First-principles data

CuPtF6 in #148, uniaxially strained by +2% along [0001] / PBEsol / magnetic moment per atom 0.12 μB/atom
Ba2LaRuO6 in #148 / LDA (remark: not the ground state) / magnetic moment per atom 0.29 μB/atom